Calculated properties

According to r2SCAN+rVV10, Zr2O3Te (#54) has a mean atomic volume of 15.4 Å3/atom.